DFT results

Q: What does r²SCAN give for a Sc atom occupying a W lattice site (Sc<sub>W</sub>) in WO<sub>2</sub> (tungsten oxide) in Fm-3m (1 of 8 replaced)?
A: The density of states within about 0.4 eV of the Fermi level is 1.072 states/eV per atom.

Task: estimate the PBEsol result for Ge1 In1 N2 Zr4 in P-6m2.
Answer: density of states within about 0.4 eV of the Fermi level 0.431 states/eV per atom

Task: estimate the PBEsol result for La2Cu3Ga in Fmmm.
Answer: density of states within about 0.4 eV of the Fermi level 0.826 states/eV per atom

Task: estimate the r2SCAN+D3(BJ)-ATM result for a neutral Zr vacancy defect (Vac<sub>Zr</sub>) (3-fold site) in C2 Cu1 N1 Zr4 in R-3m (supercell of 32 atoms).
Answer: density of states within about 0.4 eV of the Fermi level 0.452 states/eV per atom

Task: estimate the HISS result for a N atom occupying an O lattice site (N<sub>O</sub>) (next to 4 La) in pyrochlore La<sub>2</sub>Ir<sub>2</sub>O<sub>7</sub> (1 of 28 replaced).
Answer: density of states within about 0.4 eV of the Fermi level 0.189 states/eV per atom

Q: What does rVV10 give for a neutral Te vacancy defect (Vac<sub>Te</sub>) (site 3 of 3) in Hf3 S2 Se1 Te3 in Cm (supercell of 27 atoms)?
A: The density of states within about 0.4 eV of the Fermi level is 0.399 states/eV per atom.

Task: estimate the SCAN result for La<sub>2</sub>Y<sub>3</sub>Bi<sub>4</sub>Sb (lanthanum yttrium bismuth antimonide) in Imm2.
Answer: density of states within about 0.4 eV of the Fermi level 0.158 states/eV per atom

Q: What does rMS-RPBEl give for CrV<sub>2</sub>WN<sub>4</sub> (chromium vanadium tungsten nitride) in P-6m2?
A: The density of states within about 0.4 eV of the Fermi level is 0.520 states/eV per atom.

Task: estimate the r2SCAN+SOC result for Ir<sub>4</sub>Mg<sub>2</sub>CdSi (iridium magnesium cadmium silicide) in Fmm2.
Answer: density of states within about 0.4 eV of the Fermi level 0.416 states/eV per atom

Q: What does r2SCAN+SOC give for a neutral Bi vacancy in Au2Ag2SnBi in I4mm (30-atom cell)?
A: The density of states within about 0.4 eV of the Fermi level is 0.342 states/eV per atom.

Task: estimate the LDA result for Hf5 Se7 Te3 in P3m1.
Answer: density of states within about 0.4 eV of the Fermi level 0.233 states/eV per atom

Task: estimate the PBEsol result for a neutral V vacancy (15-fold site) in V3C in Pmmn (32-atom cell).
Answer: density of states within about 0.4 eV of the Fermi level 0.716 states/eV per atom